orthorhombic CaLaAuSe$_3$ (Cmcm) by r2SCAN+rVV10 => pressure coefficient of the band gap dE_g/dP 12.0 meV/GPa, calculated ∂E$_g$/∂(ln V) -0.62 eV, calculated V(∂E$_g$^dir/∂V) -0.62 eV, B 51.8 GPa
monoclinic Li$_5$BiO$_5$ (C2/m) by r²SCAN => pressure coefficient of the band gap dE_g/dP 35.9 meV/GPa, calculated ∂E$_g$/∂(ln V) -3.15 eV, calculated V(∂E$_g$^dir/∂V) -4.61 eV, B 87.8 GPa
tetragonal Li$_2$SrGeS$_4$ (I$\bar{4}$2m) by r²SCAN => pressure coefficient of the band gap dE_g/dP -21.9 meV/GPa, calculated ∂E$_g$/∂(ln V) 0.96 eV, calculated V(∂E$_g$^dir/∂V) 0.96 eV, B 43.8 GPa
Ru2SbAs3 (Pm) by r²SCAN => pressure coefficient of the band gap dE_g/dP -2.7 meV/GPa, calculated ∂E$_g$/∂(ln V) 0.40 eV, calculated V(∂E$_g$^dir/∂V) -0.85 eV, B 148 GPa
monoclinic Cs$_2$NaMnF$_6$ (C2/m) by r2SCAN+U => pressure coefficient of the band gap dE_g/dP 20.5 meV/GPa, calculated ∂E$_g$/∂(ln V) -0.77 eV, calculated V(∂E$_g$^dir/∂V) -0.77 eV, d(log moment)/d(log volume) 0.03, B 37.7 GPa
trigonal Cs$_3$Bi$_2$Br$_6$Cl$_3$ (P$\bar{3}$m1) by r2SCAN+rVV10 => pressure coefficient of the band gap dE_g/dP -113 meV/GPa, calculated ∂E$_g$/∂(ln V) 1.97 eV, calculated V(∂E$_g$^dir/∂V) 1.72 eV, B 17.5 GPa
orthorhombic RbDy$_2$Cl$_7$ (Pnma) by r2SCAN+rVV10 (remark: 4f levels left out) => pressure coefficient of the band gap dE_g/dP -54.3 meV/GPa, calculated ∂E$_g$/∂(ln V) 1.09 eV, B 20.0 GPa
triclinic C$_{14}$H$_{18}$N$_{12}$O$_8$Zn (P$\bar{1}$) by r2SCAN+rVV10 => pressure coefficient of the band gap dE_g/dP -38.2 meV/GPa, calculated ∂E$_g$/∂(ln V) 0.49 eV, calculated V(∂E$_g$^dir/∂V) 0.41 eV, B 12.9 GPa
monoclinic rubidium indium pyrophosphate (RbInP$_2$O$_7$) (P2$_1$/c) by r²SCAN => pressure coefficient of the band gap dE_g/dP 68.7 meV/GPa, calculated ∂E$_g$/∂(ln V) -3.52 eV, calculated V(∂E$_g$^dir/∂V) -3.02 eV, B 51.3 GPa
rhombohedral MgZnTi$_2$O$_6$ (R3) by r²SCAN => pressure coefficient of the band gap dE_g/dP 3.1 meV/GPa, calculated ∂E$_g$/∂(ln V) -0.57 eV, calculated V(∂E$_g$^dir/∂V) -0.82 eV, B 183 GPa
orthorhombic phosphenic fluoride (PO$_2$F) (P2$_1$2$_1$2$_1$) by r2SCAN+rVV10 => pressure coefficient of the band gap dE_g/dP 61.5 meV/GPa, calculated ∂E$_g$/∂(ln V) -1.28 eV, calculated V(∂E$_g$^dir/∂V) -1.52 eV, B 20.8 GPa
tetragonal BaLaScO$_4$ (I4mm) by r²SCAN => pressure coefficient of the band gap dE_g/dP -13.6 meV/GPa, calculated ∂E$_g$/∂(ln V) 1.73 eV, calculated V(∂E$_g$^dir/∂V) 1.03 eV, B 127 GPa
orthorhombic Cu$_3$VTe$_2$S$_2$ (Cmm2) by r²SCAN => pressure coefficient of the band gap dE_g/dP -7.4 meV/GPa, calculated ∂E$_g$/∂(ln V) 0.30 eV, calculated V(∂E$_g$^dir/∂V) -0.12 eV, B 40.7 GPa
trigonal calcium hexafluoroplatinate (CaPtF$_6$) (P$\bar{3}$1c) by r²SCAN => pressure coefficient of the band gap dE_g/dP 5.3 meV/GPa, calculated ∂E$_g$/∂(ln V) -0.12 eV, calculated V(∂E$_g$^dir/∂V) -0.12 eV, B 22.0 GPa
NaLi3BaB6O12 (R-3) by r²SCAN => pressure coefficient of the band gap dE_g/dP 99.6 meV/GPa, calculated ∂E$_g$/∂(ln V) -6.63 eV, calculated V(∂E$_g$^dir/∂V) -6.63 eV, B 66.6 GPa
rhombohedral lanthanum titanium trioxide (LaTiO$_3$) (R$\bar{3}$c) by r2SCAN+U => pressure coefficient of the band gap dE_g/dP -15.1 meV/GPa, calculated ∂E$_g$/∂(ln V) 2.69 eV, d(log moment)/d(log volume) 0.46, B 178 GPa